Simulation summary

Compound, Symmetry, Case, Theory, Remark, Result
clean Mo(110) surface, -, "Mo(CO)6 adsorbed on a full inhibitor layer of hexanethiol (bound by HexSH → C6H13* + S* + ½ H2; 2.6 per nm²), less one molecule per cell,, A = 1.54 nm² per cell", transition-state theory on r²SCAN+rVV10, not checked against measurements; the adsorbed molecule has taken so much charge that it has all but reacted; with estimated vibrations, Arrhenius activation energy for molecular desorption (250 °C) 5.04 eV; log10 of the attempt frequency for molecular desorption in s⁻¹ at 250 °C 20.5; common logarithm of k_des in s⁻¹ for the molecularly adsorbed species leaving intact at 150 °C -39.5; common logarithm of k_des in s⁻¹ for the molecularly adsorbed species leaving intact at 250 °C -28.0; common logarithm of k_des in s⁻¹ for the molecularly adsorbed species leaving intact at 350 °C -20.2
the aqueous cleavage of the Si-N bond of Si(NH2)3-N(SiH3)2 (a cluster model of silicon nitride) by two HF, -, "3 further explicit waters, etchant at 1 mol/L, its parts already together, an alternative to the lowest path found, associative path", ωB97M-V/SMD//B3LYP-D4, this method missed its lab check; ωB97M-V's Si-N barriers are far below those from measured etch rates, activation free energy at 25 °C (largest rise from the reactants or any earlier minimum) 100.4 kJ/mol
HfSiO4, I41/amd, P on O's site, HSE06 hybrid DFT, not checked against measurements, ZPL position for hole capture by a center of charge -1 4.05 eV; structural relaxation energy after a defect of charge -1 captures a hole 0.99 eV; mean phonon energy Eph for capture of a hole by the -1 charge state 71 meV; lower bound on the Huang–Rhys factor S for hole capture in charge state -1 13.8; classical barrier for nonradiative hole capture in charge state -1 2.39 eV; vertical emission energy for radiative hole capture by the -1 state 3.07 eV
IrF4⁺ + F + 2e⁻ channel in electron ionization of gaseous IrF5, -, -, CCSD(T)//ωB97X-D3(BJ), not checked against measurements; a ground state's spin is unsure, thermochemical threshold at 0 K 13.99 eV
Cu substituting for Si at the Σ11 (113)[1-10] symmetric tilt grain boundary in fluorite CoSi2, -, segregant areal density 1.07 nm^-2, RPBE, not checked against measurements, segregation energy from the same sort of site in bulk CoSi2 (negative if bound) at the most stable site -1.06 eV
SiO2 on Si0.75Ge0.25(001) strained to Si, -, added F atom (bonded to 1 Si at 1.59 Å; 5.9 Å into the amorphous SiO2 from the interface) at an O vacancy with added F (charge -1; 3.8 Å into the amorphous SiO2 from the interface) in a stack, HSE06 hybrid DFT, one small model of the interface; the alloy is an ordered stand-in, ground-state IAO charge of F -0.55 e
TiF2Cl⁻ + F dissociation channel of electron attachment to an isolated TiF3Cl molecule, -, -, PBE0-D3(BJ)//ωB97X-D3(BJ), not checked against measurements; a ground state's spin is unsure, thermochemical threshold at 0 K 4.06 eV
3-atom Rh cluster on the Ag(111) surface, -, "lowest-energy structure found, unreacted with the surface", r²SCAN+rVV10, this method missed its lab check, "energy per atom to break the cluster up completely into isolated adatoms on the surface 0.99 eV; adatom detachment energy (one atom, final state an isolated adatom) 1.60 eV; formation energy per metal atom (reference: bulk metal) 2.02 eV; Eb = (E_slab + n E_atom − E_cluster/slab)/n 3.77 eV"
diamond-cubic Ge, -, "interstitial H adjacent to substitutional C, spin state with total moment 1 μB for defect charge 0 and 0 μB for defect charge -1, metastable form of the defect at charge -1", HISS + one-dimensional multiphonon theory with HSE06 coupling, "such values missed their lab check badly, and real capture can be far faster", "direct multiphonon electron capture cross-section at 300 K, charge state 0 4.7e-14 cm²"
unstrained Si0.5Ge0.5(001) with an overlayer of SiO2, -, Ge atom (bonded to 2 Si at 2.40 Å and 2 Ge at 2.44 to 2.45 Å; 8.9 Å into the Si0.5Ge0.5 from the interface) in a stack, r²SCAN ΔSCF on HSE06 geometries, atoms' shifts narrowly missed their lab check; one small model of the interface; the alloy is an ordered stand-in, Ge 2p chemical shift from the average binding energy in the bulk-like region of the Si0.5Ge0.5 0.00 eV
bare Cu(111), -, "ordered monolayer of the alkyne C10H18 (R-C≡CH → RCC* + ½ H2, R = octyl), 4.55 molecules per nm², 1 per cell", BEEF-vdW on rev-vdW-DF2 geometries, not checked against measurements, reaction energy per molecule relative to the uncoated surface and gas-phase molecules (negative = favorable) -0.73 eV; substrate work function before coating 4.97 eV
amorphous SiO2 film surface with an areal OH density of 4.1/nm², -, "reaction O-H* + MoCl5 → O-MoCl4* + HCl, A = 1.45 nm² per cell", r²SCAN+rVV10, one patch of a glass that a learned potential made; the slab has a lower form, dTS(H–Cl) of the bond formed in the reaction 1.31 Å; dTS(Mo–O) of the bond formed in the reaction 1.96 Å; dTS(O–H) of the bond cleaved in the reaction 1.83 Å; dTS(Mo–Cl) of the bond cleaved in the reaction 3.37 Å; lower bound on the imaginary frequency of the transition state 44 cm^-1; zero-point energy correction to the transition-state energy relative to the separated reactants -0.08 eV